First-principles data

## (10-10) hexagonal Ti2Ge surface (space group #189), t_film = 17.9 Å
optPBE-vdW results
electronic DOS in a window of about ±0.2 eV centered on the Fermi energy: 0.925 states/eV per atom

## orthorhombic ZrNb2VN4 (space group #44)
DFT-r2SCAN results
electronic DOS in a window of about ±0.2 eV centered on the Fermi energy: 0.413 states/eV per atom

## Ba4Ag2N, (010) film, about 12 Å thick (on the ordered crystal's own axes), with Sr for the outermost Ba
DFT-PBEsol results
electronic DOS in a window of about ±0.2 eV centered on the Fermi energy: 0.834 states/eV per atom

## orthorhombic ScGa (space group #63)
OFR2 results
electronic DOS in a window of about ±0.2 eV centered on the Fermi energy: 0.807 states/eV per atom
mean Fermi speed: 3.097 10⁵ m/s

## Nb2Co3Zn2 (space group R-3m)
r2SCAN+rVV10 results
electronic DOS in a window of about ±0.2 eV centered on the Fermi energy: 0.456 states/eV per atom
spin polarization P close to the Fermi level: -1.05 %
maximum site-projected spin moment: 1.500 μB

## (100) monoclinic Y8ZnAl2 surface (space group #12), t_film = 8.8 Å
DFT-PBEsol results
electronic DOS in a window of about ±0.2 eV centered on the Fermi energy: 1.262 states/eV per atom

## Mg5Y, (101) thin film, film thickness ca. 13 Å, Miller indices {301} in the underlying tetragonal lattice, Ca substitution at the outermost Mg positions
MGGAC results
electronic DOS in a window of about ±0.2 eV centered on the Fermi energy: 0.700 states/eV per atom

## Fe3Co4, (001) thin film, ~10 Å thick ({100} of the parent cubic lattice)
DFT-HSE06 results
electronic DOS in a window of about ±0.2 eV centered on the Fermi energy: 0.329 states/eV per atom
spin polarization P close to the Fermi level: -33.92 %
maximum site-projected spin moment: 3.171 μB

## (001) triclinic Ni2SeTe2 surface (space group #2), t_film = 9.9 Å
DFT-PBEsol results
electronic DOS in a window of about ±0.2 eV centered on the Fermi energy: 0.659 states/eV per atom

## (110) orthorhombic CdHg2Te3 surface (space group #22), t_film = 7.5 Å
DFT-HSE06 results
electronic DOS in a window of about ±0.2 eV centered on the Fermi energy: 0.134 states/eV per atom

## (110) cubic ScZrZn2 surface (space group #225), t_film = 11.6 Å
DFT-r2SCAN results
electronic DOS in a window of about ±0.2 eV centered on the Fermi energy: 0.840 states/eV per atom

## ZrNiCuSi2 (space group I-4m2), (100) surface, 5.6 Å film
DFT-PBEsol results
electronic DOS in a window of about ±0.2 eV centered on the Fermi energy: 0.941 states/eV per atom

## monoclinic Sn2S2SeTe (space group #6), two-dimensional structure, 2-layer slab
r2SCAN+rVV10 results
electronic DOS in a window of about ±0.2 eV centered on the Fermi energy: 0.086 states/eV per atom

## (100) tetragonal MnFe3Ni surface (space group #107), t_film = 9.7 Å
DFT-PBEsol results
electronic DOS in a window of about ±0.2 eV centered on the Fermi energy: 1.463 states/eV per atom
spin polarization P close to the Fermi level: -24.77 %
maximum site-projected spin moment: 3.641 μB

## CaLaPdAu, (110) thin film, roughly 10 Å in thickness, outermost Au sites occupied by Ni
DFT-PBEsol results
electronic DOS in a window of about ±0.2 eV centered on the Fermi energy: 0.748 states/eV per atom

## (10-10) rhombohedral SrIrRh2Ga4 surface (space group #166), t_film = 4.8 Å
DFT-HSE06 results
electronic DOS in a window of about ±0.2 eV centered on the Fermi energy: 0.406 states/eV per atom

## LaPdIn2, (001) film, about 11 Å thick, with Sn for the outermost In
rev-vdW-DF2 results
electronic DOS in a window of about ±0.2 eV centered on the Fermi energy: 0.643 states/eV per atom

## (110) orthorhombic Y2CuO4 surface (space group #64), t_film = 4.9 Å
DFT-r2SCAN results
electronic DOS in a window of about ±0.2 eV centered on the Fermi energy: 0.586 states/eV per atom

## (001) monoclinic TaV2N surface (space group #12), t_film = 8.4 Å
DFT-r2SCAN results
remark: doubtful
electronic DOS in a window of about ±0.2 eV centered on the Fermi energy: 0.568 states/eV per atom
spin polarization P close to the Fermi level: -4.93 %
maximum site-projected spin moment: 2.183 μB

## CaLa2Ag6 (space group P6/mmm), (10-10) surface, 7.1 Å film
DFT-PBEsol results
remark: doubtful
electronic DOS in a window of about ±0.2 eV centered on the Fermi energy: 0.917 states/eV per atom

## CaAu2GaAl (space group P4/nmm), (100) surface, 8.6 Å film
DFT-PBEsol results
remark: doubtful
electronic DOS in a window of about ±0.2 eV centered on the Fermi energy: 0.396 states/eV per atom

## (110) tetragonal V2NiCu surface (space group #123), t_film = 5.3 Å
r2SCAN+rVV10 results
electronic DOS in a window of about ±0.2 eV centered on the Fermi energy: 1.164 states/eV per atom

## (0001) rhombohedral MgPt3Ga3 surface (space group #148), t_film = 11.5 Å
DFT-HSE06 results
remark: doubtful
electronic DOS in a window of about ±0.2 eV centered on the Fermi energy: 0.276 states/eV per atom

## tetragonal YZr2N3 (space group #139)
DFT-r2SCAN results
electronic DOS in a window of about ±0.2 eV centered on the Fermi energy: 0.260 states/eV per atom